First-principles data

compound & case & functional & remark & binding energy of the Mo 3d5/2 photoemission line (zero at the Fermi level, calibrated using one measured line) [eV] & Mo 3d5/2 core-level shift with respect to the substrate line [eV] \\
\hline
Mo(110) with half a monolayer of O adsorbed at three-fold hollows in a (2×1) pattern & surface Mo atom (bonded to 2 O and 10 Mo, and to Cl of the adsorbate; 1.1 Å below the adsorbate-free surface's top heavy atom) beside reacted SiCl4 (split into Cl3Si (on O) and Cl (on Mo)), coverage 0.89 per nm² & PBEsol ΔSCF on r2SCAN+rVV10 geometries & its lab check passed, but had no case like this; other products may be lower & 228.27 & 0.37 \\